Computed values

formula	symmetry	system	method	remark	result
tetragonal HfTaO4	I4_1md, tetragonal	-	GGA-PBEsol	without LO-TO splitting	highest optical phonon frequency at Γ 678 1/cm
rhombohedral ordered Ga0.5Al0.5N	R-3m, rhombohedral	pressurized to 8 GPa	r²SCAN	-	length of lattice vector a 2.894 angstrom; c-axis lattice parameter 14.18 angstrom; ρ_calc 6.040 g/cm³; mean nearest-neighbour distance 2.032 angstrom; shortest bond length from Al to its first coordination sphere 2.017 angstrom; distance from Al to its farthest first-shell neighbor 2.017 angstrom
trigonal In2S	P-3m1, trigonal	-	r²SCAN-L	-	cell volume per atom 26.1 Å^3/atom
Ti2SiGe3	P3m1	-	r²SCAN	-	ρ_calc 3.989 g/cm³; mean nearest-neighbour distance 2.473 angstrom; length of lattice vector a 3.981 angstrom; c-axis lattice parameter 10.37 angstrom; mean bond length between the Ti site and its 4 nearest neighbours 2.519 angstrom